Relaxed structures from a DFT study of a free-standing (01-11) film of 6 cation layers cut from hexagonal (P-3m1) La2O3; indexed on a 3.9 × 3.9 × 6.1 Å cell, 2×1 cell, with 3 HF taken up on each face per 55 Å² cell

They can include metastable forms, forms that only their symmetry keeps from distorting, and reference structures, such as a clean host or a free molecule. Many lattices were held, and may come from another functional. Learned potentials proposed many of the starting structures, and made any amorphous part.

A film (6 F, 6 H, 24 La and 36 O atoms), relaxed in r2SCAN+rVV10:
72
Lattice="7.8549 0 0 1.9637 6.9654 0 0 0 34.2" pbc="T T F"
H 5.768 5.592 6.991
H 2.932 3.394 7.448
H 5.099 4.243 7.495
O 5.768 4.96 7.714
O 3.781 3.342 7.904
F 8.202 3.241 8.017
O 5.837 0.142 8.676
F 1.946 0.207 8.67
La 7.684 1.297 9.319
La 4.036 1.334 9.387
La 7.746 4.968 9.609
La 3.967 4.918 9.883
O 5.846 2.979 9.965
F 2.025 3.081 10.045
O 1.935 5.98 10.381
O 5.873 6.053 10.524
O 7.87 1.612 11.624
O 3.894 1.648 11.719
La 5.908 2.804 12.365
O 3.886 4.686 12.416
La 1.927 2.77 12.453
O 7.865 4.652 12.595
La 1.934 6.458 12.745
La 5.889 6.506 12.848
O 5.907 0.64 13.548
O 1.921 0.607 13.585
O 1.965 3.36 14.697
O 5.859 3.394 14.68
La 3.908 4.505 15.391
La 7.844 4.506 15.369
O 1.939 6.305 15.699
O 5.889 6.333 15.659
La 1.939 1.201 15.88
La 5.886 1.228 15.855
O 3.907 2.354 16.536
O 7.846 2.364 16.516
O 3.919 4.981 17.668
O 7.836 4.97 17.683
La 1.939 6.108 18.347
La 5.889 6.132 18.32
O 1.937 1.003 18.544
O 5.891 1.029 18.498
La 3.917 2.829 18.813
La 7.838 2.827 18.829
O 1.966 3.941 19.521
O 5.863 3.972 19.503
O 5.907 6.727 20.615
O 1.92 6.695 20.653
La 1.939 0.828 21.352
La 5.893 0.877 21.458
O 7.817 2.683 21.616
La 5.901 4.563 21.748
O 3.942 2.648 21.781
La 1.92 4.531 21.836
O 3.934 5.686 22.48
O 7.812 5.722 22.578
O 1.957 1.28 23.676
O 5.891 1.354 23.82
F 5.801 4.253 24.154
O 1.983 4.354 24.236
La 3.86 2.416 24.319
La 7.936 2.365 24.586
La 3.793 6 24.814
La 7.998 6.037 24.883
F 3.918 0.161 25.533
O 7.882 0.226 25.522
F 7.479 4.09 26.18
O 4.048 3.993 26.297
O 2.059 2.375 26.486
H 2.728 3.091 26.707
H 4.897 3.941 26.751
H 2.058 1.743 27.209

A film (6 F, 6 H, 24 La and 36 O atoms), relaxed in r2SCAN+rVV10:
72
Lattice="7.8549 0 0 1.9637 6.9654 0 0 0 33.9" pbc="T T F"
H 5.787 5.573 7.018
H 2.946 3.381 7.48
H 5.112 4.229 7.528
O 5.781 4.947 7.746
O 3.794 3.329 7.938
F 8.213 3.228 8.049
O 5.851 0.13 8.709
F 1.958 0.196 8.707
La 4.049 1.321 9.418
La 7.697 1.285 9.353
La 7.759 4.956 9.641
La 3.979 4.906 9.916
O 5.859 2.967 9.998
F 2.035 3.069 10.076
O 1.947 5.968 10.415
O 5.887 6.041 10.556
O 3.907 1.636 11.75
O 7.882 1.6 11.658
La 5.919 2.791 12.398
O 3.899 4.675 12.443
La 1.94 2.758 12.484
O 7.878 4.637 12.631
La 1.949 6.446 12.778
La 5.9 6.493 12.878
O 1.935 0.595 13.615
O 5.918 0.625 13.581
O 1.98 3.348 14.728
O 5.869 3.385 14.711
La 3.919 4.492 15.432
La 7.859 4.496 15.39
O 1.956 6.288 15.732
O 5.897 6.324 15.695
La 1.958 1.189 15.913
La 5.893 1.217 15.887
O 7.857 2.352 16.541
O 3.921 2.347 16.572
O 3.931 4.965 17.716
O 7.849 4.95 17.704
La 5.906 6.113 18.349
La 1.948 6.094 18.381
O 5.902 1.004 18.517
O 1.951 1.002 18.556
La 7.856 2.805 18.835
La 3.925 2.819 18.862
O 5.899 3.942 19.546
O 1.955 3.925 19.558
O 5.909 6.71 20.632
O 1.949 6.716 20.679
La 1.97 0.84 21.393
La 5.882 0.865 21.478
O 3.937 2.669 21.744
O 7.834 2.641 21.806
La 5.902 4.553 21.787
La 1.964 4.55 21.877
O 3.977 5.703 22.53
O 7.819 5.714 22.594
O 2.014 1.275 23.723
O 5.821 1.344 23.805
O 2.033 4.341 24.225
F 5.885 4.256 24.222
La 7.899 2.349 24.426
La 3.844 2.457 24.434
La 3.817 6.042 24.868
La 7.971 6.032 24.909
O 7.856 0.229 25.434
O 3.949 0.246 25.771
F 7.779 3.96 26.209
F 4.124 4.057 26.253
H 3.76 0.447 26.695
O 2.114 2.476 26.761
H 1.298 3.002 26.867
H 2.81 3.156 26.882

A film (6 F, 6 H, 24 La and 36 O atoms), relaxed in r2SCAN+rVV10:
72
Lattice="7.8549 0 0 1.9637 6.9654 0 0 0 34.2" pbc="T T F"
H 1.842 5.605 7.003
H 6.865 3.405 7.474
H 9.035 4.254 7.509
O 1.852 4.97 7.723
O 7.716 3.355 7.926
F 4.29 3.25 8.024
O 1.926 0.154 8.687
F 5.889 0.216 8.684
La 3.773 1.308 9.334
La 7.979 1.344 9.401
La 3.834 4.979 9.614
La 7.908 4.93 9.901
O 1.937 2.989 9.976
F 5.96 3.091 10.062
O 5.875 5.989 10.397
O 1.964 6.061 10.538
O 3.957 1.623 11.64
O 7.837 1.661 11.731
La 1.997 2.816 12.378
O 7.828 4.697 12.435
La 5.869 2.78 12.469
O 3.953 4.66 12.623
La 5.877 6.469 12.766
La 1.976 6.518 12.865
O 5.864 0.621 13.598
O 1.993 0.656 13.562
O 1.946 3.392 14.695
O 5.909 3.36 14.719
La 3.93 4.508 15.382
La 7.854 4.508 15.403
O 1.977 6.338 15.654
O 5.88 6.311 15.693
La 1.972 1.231 15.862
La 5.885 1.211 15.897
O 3.926 2.358 16.538
O 7.859 2.352 16.557
O 3.926 4.997 17.687
O 7.859 5.001 17.671
La 1.969 6.139 18.337
La 5.889 6.135 18.347
O 1.974 1.015 18.596
O 5.886 1.033 18.572
La 7.85 2.853 18.847
La 3.936 2.861 18.86
O 1.95 3.995 19.512
O 5.909 3.998 19.53
O 1.96 6.678 20.641
O 5.904 6.658 20.668
La 1.976 0.83 21.34
La 5.886 0.832 21.395
O 3.931 2.697 21.52
O 7.846 2.666 21.655
La 1.976 4.532 21.775
La 5.891 4.52 21.822
O 3.92 5.677 22.556
O 7.882 5.679 22.575
O 1.99 1.396 23.62
O 5.848 1.397 23.699
F 2.01 4.259 24.266
O 5.968 4.275 24.314
La 7.875 2.361 24.388
La 3.88 2.366 24.546
La 3.915 6.19 24.868
La 7.837 6.175 24.892
H 5.786 4.22 25.267
O 7.843 0.281 25.396
O 3.911 0.278 25.479
F 7.901 4.084 26.206
F 4.186 4.157 26.169
O 1.944 2.404 26.469
H 1.396 3.193 26.683
H 1.851 1.784 27.197

A film (6 F, 6 H, 24 La and 36 O atoms), relaxed in r2SCAN+rVV10:
72
Lattice="7.8549 0 0 1.9637 6.9654 0 0 0 33.5" pbc="T T F"
H 6.443 4.394 7.02
H 2.075 0.068 7.118
O 5.999 5.217 7.288
H 6.687 5.917 7.27
F 3.781 3.238 7.624
F 7.919 3.337 7.715
O 1.937 0.178 8.066
O 5.843 0.086 8.367
La 4.023 1.321 9.044
La 7.704 1.274 8.964
La 4.045 4.891 9.274
La 7.819 4.938 9.524
O 5.8 2.99 9.651
F 2.012 3.08 9.66
O 2.058 5.98 10.042
O 5.821 6.043 10.172
O 7.885 1.628 11.261
O 3.885 1.625 11.366
La 5.875 2.782 12.018
La 1.967 2.792 12.103
O 7.89 4.685 12.057
O 3.902 4.643 12.28
La 1.995 6.475 12.395
La 5.871 6.483 12.502
O 1.944 0.639 13.235
O 5.911 0.605 13.193
O 5.915 3.379 14.331
O 1.943 3.358 14.352
La 3.925 4.484 15.018
La 7.86 4.512 15.043
O 1.962 6.308 15.346
O 5.896 6.318 15.304
La 1.957 1.196 15.535
La 5.902 1.217 15.499
O 3.927 2.344 16.17
O 7.859 2.355 16.184
O 3.931 4.978 17.332
O 7.855 4.965 17.319
La 1.956 6.104 18.004
La 5.902 6.124 17.967
O 1.963 1.002 18.198
O 5.895 1.013 18.157
La 3.933 2.836 18.484
La 7.854 2.809 18.46
O 1.944 3.942 19.172
O 5.915 3.963 19.15
O 1.947 6.717 20.31
O 5.915 6.682 20.267
La 1.988 0.838 21.001
La 5.864 0.846 21.107
O 3.956 2.677 21.224
O 7.825 2.636 21.445
La 5.892 4.529 21.4
La 1.984 4.539 21.484
O 3.974 5.696 22.136
O 7.829 5.693 22.241
O 2.038 1.278 23.332
O 5.8 1.341 23.461
F 5.849 4.242 23.843
O 2.058 4.331 23.851
La 7.895 2.383 23.979
La 3.814 2.43 24.229
La 3.836 6 24.459
La 8.01 6.048 24.538
O 7.907 0.27 25.135
O 3.958 0.178 25.44
F 7.796 3.984 25.789
F 4.079 4.083 25.878
H 1.174 1.405 26.233
O 1.86 2.107 26.213
H 3.82 0.287 26.388
H 1.415 2.929 26.48

A film (6 F, 6 H, 24 La and 36 O atoms), relaxed in r2SCAN+rVV10:
72
Lattice="7.8549 0 0 1.9637 6.9654 0 0 0 33.5" pbc="T T F"
H 7.091 3.402 7.006
H 2.796 4.362 6.989
H 1.289 4.361 7.143
O 2.073 4.963 7.248
F 4.029 3.296 7.628
O 7.862 3.343 7.581
F 1.976 0.183 8.35
O 5.863 0.115 8.476
La 4.055 1.313 9.027
La 7.711 1.274 9
La 3.915 4.891 9.485
La 7.832 4.963 9.476
F 1.97 3.053 9.634
O 5.842 2.949 9.695
O 5.822 6.009 10.122
O 1.994 5.987 10.175
O 7.887 1.615 11.329
O 3.864 1.607 11.354
La 5.879 2.775 12.022
La 1.945 2.764 12.114
O 3.899 4.65 12.109
O 7.847 4.672 12.136
La 1.954 6.469 12.472
La 5.866 6.469 12.467
O 5.87 0.603 13.227
O 1.951 0.611 13.27
O 1.949 3.378 14.351
O 5.868 3.396 14.352
La 7.832 4.514 15.043
La 3.913 4.501 15.073
O 1.946 6.318 15.371
O 5.874 6.316 15.366
La 5.872 1.226 15.522
La 1.946 1.206 15.555
O 3.905 2.36 16.205
O 7.841 2.365 16.184
O 7.838 4.964 17.334
O 3.908 4.978 17.364
La 1.93 6.11 18.027
La 5.889 6.126 17.988
O 1.938 1.01 18.218
O 5.881 1.015 18.169
La 3.911 2.838 18.52
La 7.836 2.814 18.468
O 1.92 3.945 19.199
O 5.899 3.964 19.175
O 1.925 6.723 20.334
O 5.896 6.693 20.292
La 1.965 0.844 21.027
La 5.846 0.855 21.138
O 3.937 2.686 21.248
La 5.874 4.538 21.424
O 7.804 2.641 21.481
La 1.962 4.546 21.51
O 3.953 5.703 22.16
O 7.809 5.702 22.269
O 2.019 1.285 23.357
O 5.781 1.348 23.49
F 5.828 4.25 23.868
O 2.038 4.339 23.878
La 7.875 2.391 24.007
La 3.794 2.437 24.256
La 3.817 6.007 24.484
La 7.991 6.055 24.567
O 7.889 0.277 25.164
O 3.938 0.184 25.465
F 7.776 3.993 25.819
F 4.059 4.091 25.905
O 1.841 2.112 26.24
H 1.154 1.411 26.259
H 3.798 0.294 26.413
H 1.395 2.934 26.511

A film (6 F, 6 H, 24 La and 36 O atoms), relaxed in r2SCAN+rVV10:
72
Lattice="7.8549 0 0 1.9637 6.9654 0 0 0 33.6" pbc="T T F"
H 5.898 4.67 6.997
H 4.335 6.835 7.402
H 7.261 6.612 7.486
F 8.009 3.251 7.716
O 5.911 5.367 7.662
F 3.756 3.3 7.75
O 5.87 0.159 8.101
O 1.951 0.245 8.192
La 7.765 1.287 8.984
La 3.995 1.39 9.124
La 7.73 4.875 9.397
La 4.076 4.954 9.388
F 1.961 2.976 9.701
O 5.864 2.95 9.699
O 1.94 5.986 9.998
O 5.929 6.128 10.242
O 7.892 1.59 11.289
O 3.884 1.669 11.423
La 1.932 2.79 12.143
La 5.912 2.788 12.07
O 3.914 4.708 12.142
O 7.878 4.622 12.158
La 1.972 6.443 12.372
La 5.878 6.497 12.548
O 5.928 0.604 13.239
O 1.918 0.623 13.278
O 1.964 3.386 14.384
O 5.888 3.408 14.376
La 3.919 4.513 15.093
La 7.86 4.527 15.084
O 5.893 6.338 15.369
O 1.956 6.306 15.452
La 1.951 1.208 15.573
La 5.9 1.232 15.55
O 3.916 2.366 16.22
O 7.862 2.378 16.214
O 3.934 4.973 17.387
O 7.843 4.959 17.385
La 5.901 6.129 18.03
La 1.948 6.106 18.052
O 1.956 1.002 18.235
O 5.896 1.03 18.152
La 3.932 2.826 18.517
La 7.846 2.811 18.512
O 1.959 3.931 19.227
O 5.892 3.953 19.217
O 5.932 6.713 20.324
O 1.922 6.734 20.364
La 1.974 0.841 21.053
La 5.878 0.893 21.23
O 3.94 2.635 21.436
O 7.828 2.712 21.46
La 1.941 4.549 21.532
La 5.917 4.546 21.458
O 3.967 5.67 22.178
O 7.814 5.745 22.314
O 1.931 1.211 23.36
O 5.903 1.351 23.604
O 1.993 4.387 23.903
F 5.884 4.358 23.901
La 3.773 2.384 24.23
La 7.973 2.462 24.192
La 3.859 5.948 24.477
La 7.943 6.049 24.617
O 3.94 0.125 25.418
O 7.875 0.216 25.492
O 1.931 1.973 25.938
F 4.095 4.043 25.86
F 7.695 4.082 25.879
H 0.596 0.736 26.099
H 3.531 0.481 26.221
H 1.932 2.671 26.603
